crystal; case; method; remark; result
β-Si3N4(0001) with OH and NH coverages of 6.0 and 6.0 nm⁻²; "etch step (*N)SiF3 + HF(g) + NH3(g) → *NH + NH3(g) + SiF4(g) (HF breaking the last Si-N back bond, with NH3 as the proton's relay; once the site has reacted with 2 HF), 1.50 nm² cell"; HSE06-D3(BJ)//r2SCAN+rVV10 with a ωB97M-V cluster correction; "r2SCAN+rVV10 missed its lab check on barriers; the surface is metastable, as it has a lower form"; "ETS (relative to separated reactants) -0.13 eV; back-reaction barrier from an intermediate 1.75 eV; overall activation energy (maximum energy rise from any state to any later state, desorption included) 1.35 eV"
amorphous HfO2 with 6.7 OH per nm²; "reaction O-H* + HfCp(NMe2)3 → O-Hf(C5H5)(NMe2)2* + HNMe2 (HfCp(NMe2)3 = (cyclopentadienyl)tris(dimethylamido)hafnium) at a full inhibitor layer of acetylacetone (enol) (bound by Hacac + OH* → C5H7O2* + H2O; 3.3 per nm²), less one molecule per cell,, 1.19 nm² cell"; rev-vdW-DF2//r2SCAN+rVV10; "not checked against measurements; a surface atom is drawn up, over an unknown barrier; an unconfirmed saddle; one patch of a glass that a learned potential made"; "apparent activation energy relative to the separated reactants 0.90 eV; activation barrier from the adsorbed state 1.54 eV; transition-state destabilization by the inhibitor (positive if raised), inhibited minus uninhibited surface at their respective best sites 2.30 eV"
amorphous SiO2 with 4.1 OH per nm²; "reaction [C4H10O2Si]H* + MoO2Cl2 → [C4H10O2Si]MoO2Cl* + HCl at a full inhibitor layer of butyltrihydroxysilane (bound by Si(nBu)(OH)3 + H* → SiC4H11O2* + H2O; 2.8 per nm²), 1.45 nm² cell"; ωB97M-V//r2SCAN+rVV10; "not checked against measurements; one patch of a glass that a learned potential made; the slab has a lower form"; "apparent activation energy relative to the separated reactants -0.25 eV; activation barrier from the adsorbed state 0.81 eV; adsorbed-product state energy with respect to the isolated reactants -0.46 eV; reaction energy between isolated reactants and isolated products -0.22 eV"
bare Mo(110); "reaction Mo(CO)6 → Mo(CO)5* + CO* at a full inhibitor layer of 1,2,4-triazole (bound by triazole → C2H3N3*; 2.6 per nm²), 1.54 nm² cell"; r2SCAN+rVV10; "not checked against measurements; the inhibitors move aside, over an unknown barrier; the top may be a constrained point on the way into the layer"; "apparent activation energy relative to the separated reactants -0.46 eV; transition-state destabilization by the inhibitor (positive if raised), inhibited minus uninhibited surface at their respective best sites 4.86 eV"
bare TiN(100); "reaction Mo(MeCp)(CO)2(NO) → O* + C8H7MoNO2* (Mo(MeCp)(CO)2(NO) = dicarbonyl(methylcyclopentadienyl)(nitrosyl)molybdenum) at a full inhibitor layer of acetic acid (bound by AcOH → C2H3O2* + ½ H2; 5.6 per nm²), less one molecule per cell,, 1.78 nm² cell"; r2SCAN+rVV10; not checked against measurements; "apparent activation energy relative to the separated reactants -0.88 eV; transition-state destabilization by the inhibitor (positive if raised), inhibited minus uninhibited surface at their respective best sites 1.63 eV"
clean Ru(0001); "reaction Hf(NO3)4 → HfN4O12* (with its ring open) at a full inhibitor layer of acetylacetone (enol) (bound by Hacac → C5H7O2* + ½ H2; 2.5 per nm²), less one molecule per cell,, 1.57 nm² cell"; r2SCAN+rVV10; "not checked against measurements; other bonds change too"; "apparent activation energy relative to the separated reactants -5.01 eV; adsorbed-product state energy with respect to the isolated reactants -6.36 eV"
clean W(110); "reaction Hf(MeCp)2Me(OMe) → C14H19HfO* + H* (by C-H scission; Hf(MeCp)2Me(OMe) = methoxo(methyl)bis(methylcyclopentadienyl)hafnium) at a full inhibitor layer of pyridine (bound by pyridine → C5H4N* + ½ H2; 4.7 per nm²), less one molecule per cell,, 1.48 nm² cell"; optB88-vdW//r2SCAN+rVV10; "not checked against measurements; the reference layer relaxed to a lower form"; "apparent activation energy relative to the separated reactants 0.66 eV; activation barrier from the adsorbed state 1.73 eV; transition-state destabilization by the inhibitor (positive if raised), inhibited minus uninhibited surface at their respective best sites 2.90 eV"
Cl-terminated Si(100)-(2×1), one Cl per dimer atom; "etch step (*Si)SiCl3 + Cl(g) → *Si• + SiCl4(g) (Cl• breaking the last Si-Si back bond; once the site has reacted with 2 Cl2; Ge in place of one of the site's Si neighbours), 1.18 nm² cell"; r2SCAN+rVV10; "this method missed its lab check on barriers; a lower path may exist; includes the strain of a crowded layer; semilocal DFT tends to lower or remove radicals' barriers; without the halogen atom's spin-orbit coupling"; ETS relative to the separated reactants 0.09 eV
clean Cu(111); "reaction RuO4 → RuO3* + O* at a full inhibitor layer of trichloro(propyl)silane (bound by Si(nPr)Cl3 → SiC3H7Cl2* + Cl*; 2.0 per nm²), less one molecule per cell,, 1.48 nm² cell"; optB88-vdW//r2SCAN+rVV10; "not checked against measurements; its electronic state is in doubt; the inhibitors move aside, over an unknown barrier"; "apparent activation energy relative to the separated reactants -2.02 eV; activation barrier from the adsorbed state 0.72 eV; transition-state destabilization by the inhibitor (positive if raised), inhibited minus uninhibited surface at their respective best sites -0.12 eV"
amorphous Al2O3 film surface with an areal OH density of 7.2/nm²; "reaction O-H* + MoCl5 → O-MoCl4* + HCl at a full inhibitor layer of phenol (bound by phenol + OH* → C6H5O* + H2O; 3.6 per nm²), less one molecule per cell,, 1.11 nm² cell"; rev-vdW-DF2//r2SCAN+rVV10; "not checked against measurements; one patch of a glass that a learned potential made; the slab has a lower form"; "apparent activation energy relative to the separated reactants -0.18 eV; activation barrier from the adsorbed state 0.92 eV; transition-state destabilization by the inhibitor (positive if raised), inhibited minus uninhibited surface at their respective best sites 0.83 eV; adsorbed-product state energy with respect to the isolated reactants -0.69 eV; reaction energy between isolated reactants and isolated products -0.58 eV"
a-SiCN:H (39 at.% H, Si36N22C28H54); reaction Si-N + HF → Si-F + H-N of one molecule with one Si-N bond, mean over 3 typical bonds; r2SCAN on r2SCAN+rVV10 geometries; "barely checked against measurements; the glass is a bond-switching model; probably about 0.2 eV too low, to judge by coupled cluster on molecules; at some sites the attacked bond doesn't fully break; at some sites a higher saddle may lie on the way"; "relative TS energy ΔETS (w.r.t. the gas-phase reactant and guest-free glass) 0.92 eV; energy barrier relative to the most stable pre-reaction complex at the bond 1.31 eV"
amorphous InGaZnO4 film surface with an areal OH density of 6.9/nm²; "reaction O-H* + Ru(tmm)(CO)3 → O-Ru(CO)3(tmm·H)* (Ru(tmm)(CO)3 = tricarbonyl(trimethylenemethane)ruthenium) at a full inhibitor layer of butanethiol (bound by BuSH + OH* → C4H9S* + H2O; 5.2 per nm²), 1.16 nm² cell"; optB88-vdW//r2SCAN+rVV10; "not checked against measurements; from a constrained structure, not a true saddle; one patch of a glass that a learned potential made; the slab has a lower form"; "apparent activation energy relative to the separated reactants 4.30 eV; activation barrier from the adsorbed state 5.04 eV; transition-state destabilization by the inhibitor (positive if raised), inhibited minus uninhibited surface at their respective best sites 4.15 eV"